Calculated properties

Q: What does DFT (r2SCAN) give for F6 Na1 Sc1 Sr1 in P312?
A: The formation energy is -3.97 eV per atom.